Computed values

* BiSeBr in Pnma, No. 62: r2SCAN+rVV10 minimum optical vibrational frequency 23 cm-1, highest optical phonon frequency for q → 0 including the nonanalytic term 196 cm-1